When the reaction AlH(CH3)2* → AlH(CH3)* + CH3* on Al-terminated γ-TiAl(110) precovered with 7.3 I per nm² (1.37 nm² cell) is calculated with r²SCAN+rVV10//rev-vdW-DF2 (remark: the same calculation in rev-vdW-DF2 missed its lab check on clean surfaces' barriers; the layer has a lower arrangement that the search missed; the barrier may be too high, as the path starts above the reactants' lowest state; the surface itself rearranges; counts from the reactant's rearranged layer; the top may be too high, as its layer is in a higher form than the reactant's; the search may have missed a lower arrangement of the layer; may include a further rebuilding of the surface; any barrier to entering the layer is left out; no saddle was found on the path; the slab's lower magnetic state isn't used), the E<sub>max</sub>(proposed path) − E(gas-phase reactant) is -0.19 eV.
When thermal ALD of TiSi2 on Si/Ti-terminated C54-TiSi2(131) (axes a < b < c) from Ti(CH3)Cl3, then SiHCl3, then H2 (doses: 10 Pa for 2 s then 100 Pa for 10 s then 100 Pa for 10 s, with 5 s purges) is calculated with a mean-field microkinetic model on r²SCAN+rVV10//rev-vdW-DF2 (worse than guessing on published processes) (remark: this model missed its lab check; growth from the precursor alone may be false; the model has no sink for the precursor's carbon, so any that stays limits growth; no sign that the precursor is stable; some by-products' volatility is assumed; saturation is unsure, as dense layers rebuild the surface), the high-temperature end of the ALD window for a scan from 50 to 400 °C is 400 °C.